Computed values

With r²SCAN, we obtain for cubic Al<sub>4</sub>P<sub>3</sub>N in Pm-3m (remark: doubtful: the cell and its end members may not have kept one structure) an enthalpy of mixing ΔH<sub>mix</sub> from the Fm-3m end members AlN and AlP of 409.0 meV atom⁻¹.